## gaseous Ta(SH)3⁻, doublet, rearranged, anion of: tris(sulfanyl)tantalum
ωB97X-D3(BJ) results
d_min(Ta–S): 2.191 Å